* monoclinic Co2Mn3O8 (C2/m), neutral manganese-on-cobalt antisite defect, 26-atom cell: HISS theoretical largest spacing between adjacent energy levels near the Fermi level 2.737 eV, theoretical energy of the lowest unoccupied state relative to the highest occupied state 2.737 eV, total spin magnetic moment of the cell 4 Bohr magnetons, largest atomic spin magnetic moment 4.238 Bohr magnetons
* triclinic Na4TiO4 (P-1): PBE0 theoretical largest spacing between adjacent energy levels near the Fermi level 5.693 eV, theoretical energy of the lowest unoccupied state relative to the highest occupied state 5.693 eV